Computed values

r2SCAN+U predicts that the (0 0 1) surface plane of Tutton salt Rb2Mn(SO4)2·6H2O (H (out of OH2) termination above a half layer of H, OH (out of OH2) and 2 O) has an out-of-plane displacement of outer hydrogen atoms (positive away from the slab centre) of -1.14 Å.

r2SCAN+rVV10 gives the (1 1 0) surface plane of gallium(III) selenide (I41md) (a half layer of Ga2Se2 termination above Se) an out-of-plane displacement of outer selenium atoms (positive away from the slab centre) of -0.14 Å and an out-of-plane displacement of outer gallium atoms (positive away from the slab centre) of -0.66 Å.